formula & space group & system & method & remark & result & experiment \\
\hline
orthorhombic Cs₂AgCuO₄ & No. 38 & - & HSE06 hybrid DFT & - & a-axis length 5.695 Å; b lattice parameter 5.296 Å; lattice constant c 12.42 Å; mass density 4.443 g cm⁻³; mean NN distance 2.126 Å; shortest nearest-neighbor distance 1.823 Å & - \\
ZnN6 & C2 & As substituting for Zn, 1 in 4 & DFT (PBEsol) & - & substitution energy 2.98 eV & - \\
tetragonal ScRhCoSi₂ & No. 119 & Si_Co×, 25-atom simulation cell, with respect to the elemental phases & WC & doubtful: it includes the strain energy of another functional's geometry & formation energy E_f 1.24 eV & - \\
cubic Mg₆In₂N & No. 225 & - & DFT (PBEsol) & - & formation energy from the elements -0.27 eV/atom & - \\
monoclinic Mg₃LaY₂Zn₆In₃ & No. 5 & - & SOGGA & doubtful: it includes the strain energy of another functional's geometry & excess enthalpy over a mechanical mixture of F222 MgLaZn₂In and F222 MgYZn₂In 1.330 meV atom⁻¹ & - \\
monoclinic MnS₂ & No. 6 & - & rVV10 & doubtful: the average over energy may be far from the value at the Fermi level itself, and can even change the other way & mean density of states in a window of roughly ±0.4 eV centred on E_F 0.290 states/eV per atom & - \\
tetragonal Co₂Pt₃ & No. 139 & Fe_Co, substitution level 1/10 & HSE06 hybrid DFT & - & mean density of states in a window of roughly ±0.4 eV centred on E_F 0.320 states/eV per atom; near-E_F spin polarization -28.93 %; total spin magnetic moment of the cell 28.02 μ_B; max. atomic spin moment m_s 3.655 μ_B & - \\
tetragonal CaScTaIr₂ & No. 119 & (1 0 0) face, 6.5 Å thick film & DFT (PBEsol) & - & surface energy 1.72 J/m^2 & - \\
orthorhombic Ir₃Zn & No. 44 & (1 0 0) face, 6.8 Å thick film & r2SCAN meta-GGA & - & work function Φ 4.75 eV & - \\
orthorhombic Na₂HgBr₄ & No. 65 & Hg_Na×, 28 atoms per supercell & DFT (PBEsol) & - & total spin magnetic moment of the cell 0.924 μ_B; max. atomic spin moment m_s 0.373 μ_B & - \\
spinel ZnGa₂O₄ & - & Co_Ga, substitution level 1/8 & HSE06 hybrid DFT & doubtful: it includes the strain energy of another functional's geometry & substitution energy 1.40 eV & - \\
tetragonal Hf₃Rh₂Co & No. 123 & Ir_Rh, Ir doping level: 25% & HISS & - & mean density of states in a window of roughly ±0.4 eV centred on E_F 0.369 states/eV per atom; near-E_F spin polarization 51.62 %; total spin magnetic moment of the cell 5.338 μ_B; max. atomic spin moment m_s 1.847 μ_B & - \\
NbWSi3C5 & P3m1 & Ta substituting for Nb, 1 in 4 & DFT (PBEsol) & - & substitution energy -0.08 eV & - \\
trigonal NbS & No. 164 & Ag_Nb, substitution level 1/18 & r2SCAN+SOC & - & mean density of states in a window of roughly ±0.4 eV centred on E_F 0.542 states/eV per atom & - \\
tetragonal RbIn₄I₅ & No. 87 & (1 1 0) face, 7.7 Å thick film & DFT-LDA & - & E_vac − E_VBM 5.26 eV & - \\
Sr2TiPtO6 & I4/m & - & DFT (PBEsol) & doubtful & harmonic mean of the directional hole effective masses 1.808 m_e & - \\
tetragonal Y₃Pd₂Al & No. 123 & (1 1 0) face, 4.9 Å thick film & r2SCAN meta-GGA & - & mean density of states in a window of roughly ±0.2 eV centred on E_F 0.651 states/eV per atom & - \\
Y2RuCoSi2 & P-4m2 & - & HSE06 hybrid DFT & - & mean density of states in a window of roughly ±0.4 eV centred on E_F 0.376 states/eV per atom & - \\
orthorhombic AgNCO & No. 63 & Cl_O, Cl doping level: 8.33% & HSE06+D3(BJ) & doubtful & total spin magnetic moment of the cell 0.999 μ_B & - \\
monoclinic Fe₂Pt₅Ni₃ & No. 12 & - & DFT (PBEsol) & - & formation energy from the elements -0.18 eV/atom & - \\
hexagonal Fe & No. 191 & - & DFT (PBEsol) & - & mean density of states in a window of roughly ±0.2 eV centred on E_F 1.755 states/eV per atom; average v_F 2.345 10⁵ m/s; max. atomic spin moment m_s 0.000 μ_B & Fe (γ (fcc)): ordered moment = 0.7 μB (for Fe, precipitates in fcc copper, 1.5-4.6 K, neutron diffraction) \\
tetragonal SrPtAl₂Si & No. 107 & Srᵢ×, 25-atom simulation cell, with respect to the elemental phases & PET-OMat-S (machine-learned potential) & - & formation energy E_f 4.84 eV & - \\
BaRhIn2 & - & (001) film, about 8 Å thick, with Al for the outermost In & SCAN+rVV10 & - & mean density of states in a window of roughly ±0.2 eV centred on E_F 0.284 states/eV per atom & - \\
AgBC4N4 & P-43m & - & HSE06 hybrid DFT & - & longitudinal wave velocity of the polycrystalline aggregate 4.489 km/s & - \\